crystal, space group, system, functional, calculated lowest direct band-gap energy E_dir [eV]
Hg3As2I2, No. 12, at 3 GPa, Hartree-Fock, 3.042